Calculated properties

Within DFT-r2SCAN, Ti$_4$Sb$_2$N in I4/mmm is found to have a field gradient Vzz (Sb) of -2.33 ×10²¹ V/m², a field gradient's asymmetry (Sb) of 0.11, a quadrupole coupling size (Sb) of 30.6 MHz, a highest NQR line (Sb) of 9.16 MHz, a field gradient Vzz (N) of 0.90 ×10²¹ V/m² and a field gradient's asymmetry (N) of 0.12. NiCo$_2$AsO$_6$ in R3 was studied in r2SCAN+U, where its elastic constant (C15) equals 4.0 GPa. FeAmO$_3$ in Pnma was studied in r2SCAN+U, where its volume equals 11.8 Å³/atom. LaYInAl in F$\bar{4}$3m was studied in DFT-r2SCAN, where its plasma frequency equals 3.66 eV, its rms Fermi velocity equals 5.88 ×10⁵ m/s and its resistivity times mean free path equals 24.0 ×10⁻¹⁶ Ω m². TiV$_4$Mn$_5$ in P4/mmm was studied in DFT-r2SCAN, where its states at the Fermi level per eV per atom of its element (Ti 3d) equals 0.45, its states at the Fermi level per eV per atom of its element (V 3d) equals 0.36 and its states at the Fermi level per eV per atom of its element (Mn 3d) equals 0.37. Li$_{10}$N$_3$I in P$\bar{6}$m2 was studied in DFT-r2SCAN, where its energy of formation equals -0.60 eV/atom. Within r2SCAN+rVV10 shifted to the HSE06 gap, FrPb$_2$F$_5$ in I4/mmm is found to have a refractive index at 589 nm (across c) of 1.88 and a refractive index at 589 nm (along c) of 1.82. RbCeVO5 in C2/c was studied in DFT-r2SCAN, where its field gradient Vzz (V) equals -0.93 ×10²¹ V/m², its field gradient's asymmetry (V) equals 0.57, its quadrupole coupling size (V) equals 1.17 MHz and its highest NQR line (V) equals 0.242 MHz.